Compound; Case; Method; Remark; Result
gas-phase reaction InMe2(OiPr) + H2O → InMe2(OH) + iPrOH; -; ωB97M(2)//PBE0-D3(BJ); not checked against measurements; reaction enthalpy at 298 K 2.9 kJ/mol
the gas-phase addition MoO2Br2 + H2 → Mo(OH)2Br2; -; PW6B95-D3(BJ)//ωB97X-D3(BJ); not checked against measurements; reaction enthalpy at 298 K 8.1 kJ/mol
insertion reaction Al(CH3)3 + SiH2 → Al(SiH2CH3)(CH3)2 in the gas phase; -; r²SCAN-D4//ωB97X-D3(BJ); -; reaction enthalpy at 298 K -240.7 kJ/mol
gas-phase reaction SiH3Me + NH3 → SiH3(NH2) + CH4; -; ωB97M-V//PBE0-D3(BJ); -; "reaction enthalpy at 298 K -46.8 kJ/mol; Gibbs energy of reaction at 298 K and 1 bar -48 kJ/mol; Gibbs energy of reaction at 500 K and 1 bar -48 kJ/mol; Gibbs energy of reaction at 700 K and 1 bar -48 kJ/mol"
gas-phase reaction NbI3 → NbI2 + I; -; r²SCAN-D4//PBE0-D3(BJ); not checked against measurements; reaction enthalpy at 298 K 288.8 kJ/mol
gas-phase reaction SiBr2Cl2 → SiBr2Cl + Cl; -; PBE0-D3(BJ); not checked against measurements; "reaction enthalpy at 298 K 431.7 kJ/mol; reaction entropy at 298 K and 1 bar 148 J/(mol K)"
the gas-phase reaction SiH3Et → SiH2 + C2H6; -; ωB97M(2)//PBE0-D3(BJ); -; reaction enthalpy at 298 K 220.8 kJ/mol
gas-phase reaction Al(CH3CH(CH3)O)(CH3)2 + Si(O)(OSiH3)3 → Al(CH3CH(CH2)O)(CH3)2 + Si(OH)(OSiH3)3; "second reactant: a molecular model of a non-bridging oxygen, which is an Si-O radical; surface modeled: silica"; r²SCAN-D4//ωB97X-D3(BJ); "not checked against measurements; the pair has a much lower bound form, so the molecule may stay on the site instead"; reaction enthalpy at 298 K -82.2 kJ/mol
gas-phase reaction AlH2(MeCp) → AlH2 + MeCp; -; RPBE//PBE0-D3(BJ); not checked against measurements; reaction enthalpy at 298 K 278.5 kJ/mol
gas-phase abstraction Pt(MeCp)(CH3)3 + CH3 → Pt(cyclo[C(CH2)CHCHCHCH])(CH3)3 + CH4; -; PW6B95-D3(BJ)//ωB97X-D3(BJ); the same calculation in ωB97M-V missed its lab check on transition metals' reaction enthalpies; reaction enthalpy at 298 K -62.1 kJ/mol
gas-phase oxidative addition RhCp + CH3OH → RhH(CH3O)Cp; -; ωB97M-V//ωB97X-D3(BJ); this method missed its lab check on transition metals' reaction enthalpies; "reaction enthalpy at 298 K -93.5 kJ/mol; Gibbs energy of reaction at 100 °C and 1 bar -27.5 kJ/mol; Gibbs energy of reaction at 200 °C and 1 bar -9.5 kJ/mol; Gibbs energy of reaction at 300 °C and 1 bar 8.4 kJ/mol; Gibbs energy of reaction at 400 °C and 1 bar 26.1 kJ/mol"
gas-phase protolysis CuCl + (CH3)3CNH2 → Cu((CH3)3CNH) + HCl; -; ωB97M-V//ωB97X-D3(BJ); this method missed its lab check on transition metals' reaction enthalpies; "reaction enthalpy at 298 K 140.7 kJ/mol; Gibbs energy of reaction at 100 °C and 1 bar 142.2 kJ/mol; Gibbs energy of reaction at 200 °C and 1 bar 142.8 kJ/mol; Gibbs energy of reaction at 300 °C and 1 bar 143.4 kJ/mol; Gibbs energy of reaction at 400 °C and 1 bar 143.9 kJ/mol"
gas-phase reaction cyclo[CHCHCHCHCHCHCHCH] → cyclo[CCHCHCCHCHCHCH] + H2; -; ωB97M-V//PBE0-D3(BJ); not checked against measurements; reaction enthalpy at 298 K 288.6 kJ/mol
the gas-phase reaction GaCl2(NHEt) → GaCl2(NH2) + C2H4; -; PBE0-D3(BJ); not checked against measurements; "reaction enthalpy at 298 K 82.1 kJ/mol; reaction entropy at 298 K and 1 bar 154 J/(mol K)"
gas-phase reaction VF4 + H2O → VF3(OH) + HF; -; CCSD(T)//PBE0-D3(BJ); not checked against measurements; reaction enthalpy at 298 K 13.9 kJ/mol
the gas-phase ligand exchange RhH(CO)4 + SiH2Cl2 → RhCl(CO)4 + SiH3Cl; -; ωB97M-V//ωB97X-D3(BJ); not checked against measurements; "reaction enthalpy at 298 K 88.3 kJ/mol; Gibbs energy of reaction at 100 °C and 1 bar 88.6 kJ/mol; Gibbs energy of reaction at 200 °C and 1 bar 89.0 kJ/mol; Gibbs energy of reaction at 300 °C and 1 bar 89.3 kJ/mol; Gibbs energy of reaction at 400 °C and 1 bar 89.7 kJ/mol"
the gas-phase reaction V(O)Et3 → V(O)HEt2 + C2H4; -; ωB97M(2)//PBE0-D3(BJ); not checked against measurements; reaction enthalpy at 298 K 106.8 kJ/mol
gas-phase ligand-exchange reaction ZrCl4 + AlH3 → ZrHCl3 + AlH2Cl; -; CCSD(T)//ωB97X-D3(BJ); not checked against measurements; reaction enthalpy at 298 K 37.7 kJ/mol
gas-phase reaction Si(CH3)3(OCH3) + Si(OH)(NH2)3 → Si(CH3)3(OSi(NH2)3) + CH3OH; "second reactant: a molecular model of a silanol on nitride; surface modeled: silicon nitride"; ωB97M-V//ωB97X-D3(BJ); not checked against measurements; "reaction enthalpy at 298 K -19.2 kJ/mol; Gibbs energy of reaction at 100 °C and 1 bar -11.7 kJ/mol; Gibbs energy of reaction at 200 °C and 1 bar -9.2 kJ/mol; Gibbs energy of reaction at 300 °C and 1 bar -6.5 kJ/mol; Gibbs energy of reaction at 400 °C and 1 bar -3.8 kJ/mol"
gas-phase reaction WOF2 → WOF + F; -; ωB97M(2)//PBE0-D3(BJ); -; reaction enthalpy at 298 K 588.1 kJ/mol
the gas-phase reaction SbH2(NH2) → SbH + NH3; -; PBE0-D3(BJ); not checked against measurements; "reaction enthalpy at 298 K 66.9 kJ/mol; reaction entropy at 298 K and 1 bar 120 J/(mol K)"
gas-phase reaction C2H2 → CHC + H; -; RPBE//PBE0-D3(BJ); -; reaction enthalpy at 298 K 539.6 kJ/mol
gas-phase ligand-exchange reaction Ga(CH3)3 + AlH3 → GaH(CH3)2 + AlH2(CH3); -; PBE0-D3(BJ)//ωB97X-D3(BJ); not checked against measurements; reaction enthalpy at 298 K -13.0 kJ/mol
gas-phase reaction Si(CH3)3(NHSi(CH3)3) + Si(O)(OSiH3)2 → Si(CH3)3(NHSi(OSiH3)2(OSi(CH3)3)); "second reactant: a molecular model of a silanone, which is an Si=O; surface modeled: silica"; PW6B95-D3(BJ)//ωB97X-D3(BJ); not checked against measurements; reaction enthalpy at 298 K -337.6 kJ/mol